First-principles data

Compound  System  Theory  Remark  Enthalpy change of the reaction at 298 K [eV]
reaction 1/3 [CuI]3(g) + 1/8 Si2H6(g) → Cu(s) + 1/4 SiI4(g) + 3/8 H2(g)  -  ωB97M-V with measured sublimation enthalpies  this method missed its lab check  -0.35
reaction Ni(Me-amd)2(g) + SiH4(g) → Ni(s) + [CH3][N]1[SiH]2[N]([CH3])[C]12[CH3](g) + C2H6(g) + 2 CH2NH(g)  Me-amd: N,N'-dimethylacetamidinate  ωB97M-V with measured sublimation enthalpies  this method missed its lab check  0.12
reaction Pt(MeCp)(CH3)3(g) + 26 H2O2(g) → Pt(s) + 9 CO2(g) + 34 H2O(g)  -  CCSD(T) with measured sublimation enthalpies  -  -87.61